Simulation summary

Formula, System, Theory, WBI of the Mn–O bond to the ligand's carboxyl group, Wiberg index for Mn bonding to the coordinated alcohol OH of the ligand, Smallest Mn–O(water) Wiberg bond index (WBI), max. WBI(Mn–OH2)
[Mn(C4H5O6)(H2O)4]+ in water, "octahedral, sextet, ligand bound by 1 alcohol OH and 1 carboxyl O, protonated at alcohol O, carboxyl O and coordinated alcohol O; ligand, in any protonation state: L-tartrate", ωB97M-V/SMD//B3LYP-D4 with no outer waters, 0.20, 0.12, 0.15, 0.16